Formula & Symmetry & Method & Relative energy vs. the P41212 polymorph [meV atom⁻¹] \\
\hline
O$_{2}$Si & I4$_{1}$/amd & SevenNet-0 (machine-learned potential) & 265.2 \\